We ran r2SCAN on GdZr7O15F (Cm) and found that its volume is 12 Å³ per atom.

When Al8 Dy1 Li4 (I4/mmm) is calculated with r2SCAN, the volume is 16 Å³ per atom.

When Tb4 Te15 Y6 (C2/m) is calculated with HSE06 (remark: 4f levels left out), the calculated least direct gap is 1.78 eV and the calculated band gap with spin-orbit coupling is 0.99 eV.

We ran r2SCAN on Ag8 O27 Ru8 (P-1) and found that its density is 5.73 g/cm³, its energy above competing phases is 141 meV/atom, its cohesive energy is 4.10 eV/atom and its states at Fermi level is 0.23 per eV per atom.

When Al4 Sc1 Ti1 (F-43m) is calculated with r2SCAN, the density is 3.27 g/cm³, the energy above competing phases is 53 meV/atom, the cohesive energy is 4.29 eV/atom and the states at Fermi level is 0.42 per eV per atom.

When Ca2 Fe1 Ga1 O6 (P21/c) is calculated with r²SCAN+U (remark: the magnetic order is undecided), the net magnetic moment is 0.0 μB per atom.

We ran r2SCAN on ordered In1.5Al0.5O3 (Ia-3) and found that its volume is 12 Å³ per atom.

When C48 Ga8 Li19 (P-3m1) is calculated with r²SCAN+rVV10, the volume is 10 Å³ per atom.

When Al1 C3 N1 Si3 (P3m1) is calculated with r2SCAN, the volume is 10 Å³ per atom.

We ran r2SCAN on the Bi2 O8 Sb2 Si1(310) surface (Pcca) (remark: may be polar) and found that its surface energy is 0.6 J/m².

When SrCaN (F-43m) is calculated with vdW-DF-cx, the formation energy is -0.8 eV per atom.

We ran r2SCAN on the B1 N1 Zr4(110) surface (Imma) and found that its work function is 3.6 eV.

When the (101) surface of NbZnGa2 (I4/mmm) is calculated with RPBE, the adsorption energy of CO by RPBE is -1.51 eV.

When In2 Re2 Ti3 (I4/mmm) is calculated with r2SCAN, the density is 9.91 g/cm³, the energy above competing phases is 101 meV/atom, the cohesive energy is 5.14 eV/atom and the states at Fermi level is 0.67 per eV per atom.

We ran HSE06 on Ga2Te3 (P42/mnm) and found that its calculated least direct gap is 1.22 eV.

When the B1 Pd6 Sc2(01-12) surface (R-3m) is calculated with r2SCAN, the surface energy is 1.7 J/m².

When ordered Ta5Te2.5Se6.5 (Cm) is calculated with r²SCAN+rVV10 (remark: with most of the surface rearranged), the mean surface energy of the equilibrium shape is 0.66 J/m², the share of the equilibrium shape on its main form of face is 40 %, the flatness of the equilibrium shape is 2.11, the elongation of the equilibrium shape is 1.05, the sphericity of the equilibrium shape is 0.84 and the formation energy of a 5 nm particle is -0.633 eV per atom.

When B6 Ba2 Ca1 O12 (R-3) is calculated with r2SCAN, the shear modulus is 26 GPa and the Young's modulus is 68 GPa.

When Ag1 Li1 S3 Si1 (P21/c) is calculated with r²SCAN+rVV10, the density is 3.21 g/cm³, the energy above competing phases is 5 meV/atom and the cohesive energy is 3.97 eV/atom.

When As2 Ba2 La3 S3 (I4/mmm) is calculated with r2SCAN, the density is 5.18 g/cm³, the energy above competing phases is 50 meV/atom, the cohesive energy is 5.21 eV/atom and the states at Fermi level is 0.22 per eV per atom.

When ordered Sn0.5Ge0.5 (F-43m) is calculated with r²SCAN+rVV10, the volume is 28 Å³ per atom.

When Te6S3O20 (Pm) is calculated with HSE06, the calculated band gap is 4.4 eV.

When Hg3ZnBeSe5 (P1) is calculated with r²SCAN+rVV10, the shear modulus is 21 GPa and the Young's modulus is 57 GPa.

When Y6SiTe7 (P-1) is calculated with r²SCAN+rVV10, the calculated band gap is 0.3 eV.